First-principles data

F₄Zr in P2₁/c, interstitial lithium, at the chemical potential limit most favorable to the defect by r²SCAN with HSE06 band edges (remark: further charges may be stable) -> defect formation energy E^f for a mid-gap Fermi level -2.67 eV
BCaGaO₄ in Ccc2, lanthanum incorporated on the calcium sublattice, at the chemical potential limit most favorable to the defect by r²SCAN with HSE06 band edges -> defect formation energy E^f for a mid-gap Fermi level -0.22 eV